Computed values

Pd3Be [Cmcm], (101) top surface, current along [10-1], single crystal with fully diffuse surfaces / r2SCAN + a Boltzmann size-effect model (remark: not checked against measurements; its bulk resistivity comes from a calculation that missed its lab check) / 295 K resistivity of a square nanowire, 5 nm × 5 nm cross-section: 29.5 uOhm cm / 295 K resistivity of a square nanowire, 10 nm × 10 nm cross-section: 19.8 uOhm cm / 295 K resistivity of a square nanowire, 20 nm × 20 nm cross-section: 14.0 uOhm cm
Cu2Lu [Imma, No. 74], monocrystalline with (110) top facet, current flow along [1-11], zero surface specularity / r2SCAN + a Boltzmann size-effect model (remark: not checked against measurements; its bulk resistivity comes from a calculation that missed its lab check) / 295 K resistivity of a square nanowire, 5 nm × 5 nm cross-section: 52.4 uOhm cm / 295 K resistivity of a square nanowire, 10 nm × 10 nm cross-section: 37.1 uOhm cm / 295 K resistivity of a square nanowire, 20 nm × 20 nm cross-section: 29.4 uOhm cm
Sn4AuNi2 [R-3m, No. 166], monocrystalline with (0001) top facet, current flow along [11-20], zero surface specularity / r2SCAN + a Boltzmann size-effect model (remark: not checked against measurements; its bulk resistivity comes from a calculation that missed its lab check) / 295 K resistivity of a square nanowire, 5 nm × 5 nm cross-section: 29.5 uOhm cm / 295 K resistivity of a square nanowire, 10 nm × 10 nm cross-section: 18.6 uOhm cm / 295 K resistivity of a square nanowire, 20 nm × 20 nm cross-section: 13.0 uOhm cm
InPd2 [Pnma, No. 62], monocrystalline with (010) top facet, current flow along [100], zero surface specularity / r2SCAN + a Boltzmann size-effect model (remark: not checked against measurements; its bulk resistivity comes from a calculation that missed its lab check) / 295 K resistivity of a square nanowire, 5 nm × 5 nm cross-section: 85.6 uOhm cm / 295 K resistivity of a square nanowire, 10 nm × 10 nm cross-section: 54.4 uOhm cm / 295 K resistivity of a square nanowire, 20 nm × 20 nm cross-section: 38.4 uOhm cm
α-molybdenum monoboride, monocrystalline with (110) top facet, current flow along [1-10], zero surface specularity / r2SCAN + a Boltzmann size-effect model (remark: not checked against measurements; its bulk resistivity comes from a calculation that missed its lab check) / 295 K resistivity of a square nanowire, 5 nm × 5 nm cross-section: 26.1 uOhm cm / 295 K resistivity of a square nanowire, 10 nm × 10 nm cross-section: 19.0 uOhm cm / 295 K resistivity of a square nanowire, 20 nm × 20 nm cross-section: 15.4 uOhm cm
D1a Ni4W, monocrystalline with (001) top facet, current flow along [100], zero surface specularity / r2SCAN + a Boltzmann size-effect model (remark: not checked against measurements; its bulk resistivity comes from a calculation that missed its lab check) / 295 K resistivity of a square nanowire, 5 nm × 5 nm cross-section: 63.3 uOhm cm / 295 K resistivity of a square nanowire, 10 nm × 10 nm cross-section: 47.6 uOhm cm / 295 K resistivity of a square nanowire, 20 nm × 20 nm cross-section: 39.8 uOhm cm